First-principles data

When single Cr atom on unsupported single-vacancy (SV) graphene, one C removed and the 3 vacancy-edge atoms exchanged for N is calculated with HSE06+rVV10 on r2SCAN+rVV10 geometries (remark: the same calculation in r2SCAN+rVV10 missed its lab check; the saddle is unconfirmed), the transition-state energy for penetration relative to the free atom is -1.65 eV and the energy of the penetration transition state referenced to the adatom on the pristine sheet is -1.39 eV. We ran r2SCAN+rVV10 on a single Cu adatom on suspended single-layer 1H-MoS2 containing one S vacancy in its upper face, at 4% biaxial tension (remark: this method missed its lab check; the top is a crossing of two electronic states) and found that its transition-state energy for penetration relative to the free atom is -1.14 eV, its energy relative to bulk Cu at the transition state for passing through is 3.00 eV and its energy of the penetration transition state referenced to the adatom on the pristine sheet is 1.12 eV. We ran HSE06+rVV10 on r2SCAN+rVV10 geometries on one Zr atom on substrate-free graphene with a V_6 hole (one C6 ring removed) and one H attached to each of its 6 rim atoms (remark: the same calculation in r2SCAN+rVV10 missed its lab check) and found that its transition-state energy for penetration relative to the free atom is -1.45 eV and its energy of the penetration transition state referenced to the adatom on the pristine sheet is 0.56 eV. We ran r2SCAN+rVV10 on single Ag adatom on a free-standing pristine 1T-PtS2 monolayer (remark: this method missed its lab check; the highest hop lies on one face, not in the crossing) and found that its transition-state energy for penetration relative to the free atom is 1.74 eV and its energy relative to bulk Ag at the transition state for passing through is 4.91 eV.